r2SCAN+rVV10 gives tetrakis(dimethylamido)hafnium adsorbed on a full inhibitor layer of (dimethylamino)trimethylsilane (bound by SiMe3(NMe2) → SiC5H14N* + ½ H2; 2.0 per nm²), less one molecule per cell, on clean rhodium (111) surface (0.99 nm² supercell) (remark: r2SCAN+rVV10's magnetism here may be an artefact) a minimum interatomic distance between H of the adsorbed molecule and Rh of the substrate surface of 2.08 Å, an elevation of the precursor's Hf above the highest non-hydrogen atom of the undisturbed layer of 0.3 Å and a net Bader charge of the adsorbed molecule of 0.05 e.